Computed values

CuAu-ordered InAlAs2 in P-4m2, (110) surface / r2SCAN / surface energy per unit area: 0.92 J/m^2
GaGeNb (110) surface in No. 43 / r2SCAN / surface energy per unit area: 1.66 J/m^2
Cs3HS2 (130) surface in No. 14 / r²SCAN+rVV10 (remark: perhaps lowered by a distortion) / surface energy per unit area: 0.20 J/m^2
HfSi2Ta3 (010) surface in No. 42 / r2SCAN / surface energy per unit area: 2.92 J/m^2
GdNi2Zn3 in P6/mmm, (21-31) surface / r2SCAN / surface energy per unit area: 1.54 J/m^2
ThPd in Pnma, (102) surface / r2SCAN / surface energy per unit area: 1.24 J/m^2
InSb-IV in Cmcm, (100) surface / r²SCAN+rVV10 / surface energy per unit area: 0.50 J/m^2
CuNa2Se4Ta (110) surface in No. 111 / r2SCAN (remark: may be polar) / surface energy per unit area: 0.50 J/m^2